DFT results

Calculations on a vacancy of Mg next to a vacancy of O in MgO (Fm-3m) (charge 0, atom: Mg with 6 O at 1.98 to 2.12 Å, 4.2 Å from the defect) with HSE06 ΔSCF on r2SCAN geometries (remark: such values missed their lab check, which had only other elements; the frozen core may make Mg's shifts 10 to 20% too large) yield a Mg 2p XPS chemical shift relative to the defect-free host of -0.46 eV.